Task: estimate the LAK on r2SCAN geometries result for a Zn atom (bonded to 4 O; 3.96 Å from the defect) at an O vacancy (charge +2; the missing O was bonded to 1 In and 2 Zn; nearest metals In at 2.1 Å, Zn at 2.3 Å, Zn at 2.4 Å, Zn at 3.1 Å and Zn at 3.1 Å) in In-Zn-O in the amorphous phase (In:Zn at. ratio 1:5) (remark: such values missed their lab check; a learned potential made the glass).
Answer: ⁶⁷Zn C_Q 16.6 MHz

Task: estimate the LC-ωPBE-D3(BJ)/SMD//B3LYP-D4 result for the reaction CH<sub>3</sub>C(O)OOH(aq) + SiF<sub>3</sub>(SiH(SiH<sub>3</sub>)<sub>2</sub>)(aq) → CH<sub>3</sub>COOH(aq) + SiF<sub>3</sub>(OSiH(SiH<sub>3</sub>)<sub>2</sub>)(aq) (undissociated molecules at 1 mol/L in pure water, no explicit solvent) (remark: checked against only a few measurements).
Answer: Gibbs free energy change for the reaction at 25 °C -504.8 kJ mol⁻¹

Task: estimate the r2SCAN+rVV10//rev-vdW-DF2 result for N<sub>2</sub>H<sub>4</sub>(ads) → NH<sub>2</sub>NH(ads) + H(ads) on acetylacetonate-covered Mo(110) (2.3 ligands/nm²) (1.75 nm² cell, acac: acetylacetonate) (remark: not checked against measurements; the layer has a lower arrangement that the search missed).
Answer: energy change of the surface reaction, each species adsorbed on its own -1.07 eV

Q: What does DFT (r2SCAN) give for N on O's site next to N on O's site in monoclinic HfO2 [P21/c] (on the O site with 3 Hf neighbours at a mean 2.08 Å and the O site with 3 Hf neighbours at a mean 2.08 Å, net spin 2 μB at charge +2 and 1 μB at charge +1) (remark: the spin is unsure; this method missed its lab check)?
A: The (2+/1+) charge transition level above the VBM is 1.79 eV and the (2+/1+) charge transition level below the CBM is 2.79 eV.

Q: What does DFT (PBEsol) give for the band of the antisymmetric Al-C stretch of CH3 bonded to Al (one mode per cell) at the reacting site after the step Si-H* + AlMe3 → Si-AlMe2* + CH4 on H-passivated Si(100)-2×1 surface made up of H–Si–Si–H dimers (1.2 nm² cell) (remark: the product may have lower forms)?
A: The mean length of the bonds involved in the stretch is 1.955 Å.

Task: estimate the DD-PBE0 on r2SCAN geometries result for an extra Ir atom in amorphous La2Si2O7 (charge +3, Fermi level at mid-gap, mean over cells' lowest sites) (remark: not checked against measurements; a learned potential made the glass).
Answer: E<sub>sol</sub> vs. isolated Ir atom -2.52 eV

Q: What does r2SCAN+rVV10 give for the reaction O-H* + O-B(OiPr)2* → (O)2B(OiPr)* + iPrOH (later ligand exchange; following O-H* + B(OiPr)3 → O-B(OiPr)2* + iPrOH; the grafted B is bonded to one O of the surface) on amorphous SiO<sub>2</sub> with a surface OH density of 4.1 nm⁻² (1.45 nm² cell) (remark: this method missed its lab check on barriers; one patch of a glass that a learned potential made)?
A: The E<sub>a</sub> is 0.91 eV, the reverse barrier height measured from the adsorbed product state is 0.31 eV and the effective barrier with desorption included (largest climb from any state to a later one along the reaction path) is 1.09 eV.

Q: What does r2SCAN with a full core hole give for an O atom (neighbours Ga at 1.87 Å (which has 4 O), Zn at 1.95 Å (4 O), In at 2.07 Å (4 O); 3.2 Å from the defect) at an O vacancy (charge +2; the missing O was bonded to 1 In and 2 Ga; nearest metals In at 1.9 Å, Ga at 2.2 Å, Ga at 2.7 Å, Ga at 3.4 Å and Ga at 3.5 Å) in a-InGaZnO (In:Ga:Zn = 3:2:1) (1 eV broadening, energy scale calibrated to ZnO's measured peak) (remark: such values missed their lab check; a learned potential made the glass; includes a lasting rearrangement of the glass)?
A: The O K-edge XANES onset energy at σ = 0.25 Mb is 532.35 eV, the O K-edge absorption centroid position in the 528–548 eV window is 538.43 eV, the O K-edge XAS peak position (1st of 2 peaks) is 534.2 eV and the energy of the 2nd of 2 peaks in the O K-edge XANES is 544.7 eV.

Task: estimate the HSE06-D3(BJ)//r2SCAN+rVV10 result for the etch step (*Ge)(*GeH)GeCl2 + HCl(g) → (*Ge)GeCl3 + *GeH2 (HCl breaking the Ge-Ge chain bond; once the site has reacted with 1 HCl) on slab of Ge(110) whose top-layer atoms are each capped with one H (1.36 nm² cell) (remark: its k-points omit Γ, so the gap may be too wide).
Answer: calculated band gap of the thin slab before the reaction step, including surface states 2.11 eV, position of the slab's highest filled level prior to reaction, with the vacuum level set to zero -5.55 eV and E<sub>LUMO</sub> − E<sub>vac</sub> of the slab before reaction -3.44 eV

Task: estimate the r2SCAN on HSE06 geometries result for the magnesium-magnesium pair (Mg<sub>Si</sub>–Mg<sub>Si</sub>) in 4H-silicon carbide (4H polytype, charge -1, spin 3/2, on the hexagonal site of Si and the quasi-cubic site of Si, about C1 symmetry, nucleus: C with 2 Si at 1.80 Å and 2 Mg at 2.07 to 2.09 Å, with the most spin) (remark: in a test radical the isotropic part was over 25% off the all-electron value).
Answer: ¹³C Fermi contact term a 31.3 MHz and dipolar part of the ¹³C hyperfine interaction, (A∥ − A<sub>iso</sub>)/2 17.7 MHz

Task: estimate the r2SCAN on r2SCAN+rVV10 geometries result for the reaction Si-C + HBr → Si-Br + H-C of one molecule with one Si-C bond in amorphous silicon oxycarbide with 9% C and no H (modelled as Si42C10O64) (mean over 2 typical bonds) (remark: barely checked against measurements; the glass is a bond-switching model; probably about 0.2 eV too low, to judge by coupled cluster on molecules; the molecule may have easier ways to react; the search may have missed a lower form; at some sites a higher saddle may lie on the way).
Answer: TS energy (relative to the isolated molecule and bare glass) 3.08 eV and activation energy E<sub>a</sub> from the lowest-energy pre-reaction state at the bond 3.22 eV

Task: estimate the r2SCAN on r2SCAN+rVV10 geometries result for a surface O atom (bonded to N of the adsorbate; 2.7 Å above the adsorbate-free surface's top heavy atom) beside reacted NF3 (split into NO (with O from the slab, on La and O) and 3 × F (on La)) on bare h-La<sub>2</sub>O<sub>3</sub>(0001) (coverage 0.83 per nm²) (remark: other products may be lower).
Answer: net Bader charge of the oxygen atom in the ground state -0.49 e

Task: estimate the RPBE on r2SCAN+rVV10 geometries result for (001)-oriented polar orthorhombic Hf<sub>0.5</sub>Zr<sub>0.5</sub>O<sub>2</sub> (space group Pca2_1) between short-circuited titanium-terminated TiN(111) electrodes (8 cation planes thick, ordered alloy, rock-salt TiN strained to fit the film, abrupt single-domain model, polarization counted from cubic fluorite, with Ru in place of the metal of the electrode's first plane at its top interface, at the top electrode) (remark: the same calculation in r2SCAN+rVV10 missed its lab check; includes any change in the interface's bonding).
Answer: switching-induced shift of the electron injection barrier (P away from minus toward the electrode) -1.27 eV

Q: What does r2SCAN+rVV10 give for tetragonal (P42/nmc) HfO<sub>2</sub> co-doped with 6.25 at.% Si and 6.25 at.% Ti (cation basis) (stress-free, one quasi-random Hf28Si2Ti2O64 cell) (remark: the tetragonal cell is distorted, and is tetragonal only on average)?
A: The effective coordination number around O is 2.9 and the average bond length of O is 2.052 Å.

Q: What does rev-vdW-DF2 give for the band of the Rh-O stretch of O bonded to Mo and Rh (2 modes per cell) at the reacting site before the step MoO2Cl* → MoO2* + Cl* (earlier: MoO2Cl2 dissociates at its bond to Cl) on clean Rh(111) surface (1.0 nm² cell)?
A: The mean length of the bonds involved in the stretch is 2.115 Å.

Task: estimate the B3LYP-D4/C-PCM with no outer waters result for [Zr(C<sub>7</sub>H<sub>4</sub>O<sub>3</sub>)(H<sub>2</sub>O)<sub>6</sub>]²⁺ in aqueous solution (square antiprismatic, singlet, ligand bound by 1 carboxyl O and 1 phenolic O; ligand, in any protonation state: salicylate).
Answer: highest harmonic vibrational frequency 3813 cm^-1

Q: What does DFT (PBEsol) give for a single magnesium adatom at a close-packed step of V(110) (remark: the same calculation in r2SCAN+rVV10 missed its lab check on barriers; the search for paths was incomplete; a saddle lies slightly off the traced path)?
A: The hopping activation energy on the upper side of the step, on the terrace is 0.044 eV, the E<sub>a</sub> for hopping along the step foot is 0.087 eV, the E<sub>hop</sub> for descent over the step (from the upper edge) is 0.613 eV, the Ehrlich-Schwoebel (ES) barrier, hopping mechanism, as descent saddle minus terrace saddle is 0.719 eV, the step-edge exchange barrier for downward transport, referenced to the adatom at the upper edge is 0.804 eV and the additional step-edge barrier for exchange descent, taken as descent saddle energy minus terrace saddle energy is 0.911 eV.

Task: estimate the DFT (r2SCAN) result for a vanadium dopant on a tellurium site in paratellurite (tellurium dioxide).
Answer: shortest V–O bond length, q = -3 1.91 Å and off-center displacement of V (charge state -3) 0.07 Å

Task: estimate the r2SCAN+rVV10 result for the reaction Ge-Se + HCl → Ge-Cl + H-Se of one molecule with one Ge-Se bond in amorphous GeSe2 (at one 2.35 Å bond picked as typical, with the attacked Ge bonded to 4 Se, and the leaving Se to 2 Ge at an angle of 107° to the bond, before the molecule comes) (remark: a learned potential made the glass).
Answer: Bader charge on Ge at the site of attack 0.99 e and net atomic charge of the leaving Se from Bader analysis -0.47 e

Q: What does DFT (r2SCAN) give for B on Al's site next to interstitial N in wurtzite AlN [P63mc] (charge +1, Cs symmetry, local vibrational mode: the highest of 2, mainly a stretch of N-N) (remark: the ground state's spin is unsure)?
A: The harmonic frequency is 1463 cm^-1, the harmonic LVM frequency (defect nitrogen as ¹⁵N instead of ¹⁴N) is 1438 cm^-1 and the vibrational frequency in the harmonic approximation with an N at 1.28 Å from the defect's N labeled as ¹⁵N rather than ¹⁴N is 1439 cm^-1.

Task: estimate the r2SCAN + T-matrix result for a boron interstitial defect in diamond (carbon) (charge -1) (remark: not checked against measurements).
Answer: lowest resonance frequency in phonon scattering from the phase shifts, including broad resonances 12 THz

Task: estimate the r2SCAN-D4//ωB97X-D3(BJ) result for the ligand-exchange pathway from WH(CH<sub>3</sub>)<sub>5</sub> + AlH<sub>3</sub> to WH<sub>2</sub>(CH<sub>3</sub>)<sub>4</sub> + AlH<sub>2</sub>(CH<sub>3</sub>) in the gas phase (remark: not checked against measurements; the saddle lies below the separated products).
Answer: enthalpy of activation at 298 K (singlet pathway, from separated reactants) -121.2 kJ mol⁻¹

Task: estimate the r2SCAN+rVV10 result for SF<sub>6</sub> on the bare palladium (111) surface (coverage 0.95 per nm², intact).
Answer: Bader charge on the adsorbate (net, positive for electron loss) -0.05 e and work function shift upon adsorption -0.18 eV

Q: What does hybrid DFT (HSE06) give for migration of the sulfur interstitial in hexagonal germanium dioxide (path: the lowest for long-range travel along one line, charge 0) (remark: a rival form or path lies close; not checked against measurements)?
A: The ΔP<sub>min</sub>, lowest principal value of the transition-state elastic dipole tensor less the orientational average of the ground-state one (P > 0 for expansion) is -3.9 eV, the middle eigenvalue of ΔP = P<sub>saddle</sub> − ⟨P<sub>ground</sub> state⟩, with ⟨ ⟩ the average over orientations (positive for lattice expansion) is -3.6 eV and the maximum eigenvalue of the elastic dipole difference P<sub>saddle</sub> − ⟨P<sub>gs</sub>⟩, with ⟨ ⟩ the average over orientations (positive = expansive) is 0.8 eV.